Simulation summary

Q: What does B1WC give for rhombohedral SnS2 [R-3m]?
A: The calculated minimum vertical band gap is 2.413 eV.
In experiments on SnS2 (CdI2 type (C6), P-3m1), the smallest direct gap is 2.88 eV (direct transition, optical absorption).

Task: estimate the r2SCAN meta-GGA result for hexagonal AuAg2Sn3 [P63/mmc] (at the lattice parameters of AuCu2Sn3).
Answer: ⟨dNN⟩ 2.672 angstrom and ⟨d⟩ from the Ag site to its 8 NNs 2.721 angstrom

Task: estimate the DFT (PBEsol) result for monoclinic In2Si2S5O [Cm].
Answer: shear sound speed (polycrystalline) 2.920 km/s and ΘD (elastic) 356.4 K

Q: What does r²SCAN+D3(BJ) give for trigonal ZrP2O6F2 [P-3m1]?
A: The bulk modulus B is 41 GPa.